Computed values

When an O atom (bonded to 2 In, 1 Ga and 1 Zn at 1.89 to 2.21 Å) in reduced-density amorphous InGaZnO4 (ρ = 5.24 g cm⁻³) (defect-free, melt-quenched sample 1) is calculated with LAK on r2SCAN geometries (remark: such values missed their lab check; a learned potential made the glass), the ¹⁷O C_Q is 2.10 MHz.